First-principles data

substitutional Co impurity at a lattice site 0.3 Å beneath the (10-11) surface of Ru | RPBE on rescaled rev-vdW-DF2 geometries (remark: the same calculation in rev-vdW-DF2 missed its lab check on pure metals) | substitution energy (Co taken from ferromagnetic solid Co, Ru returned to solid Ru) 0.06 eV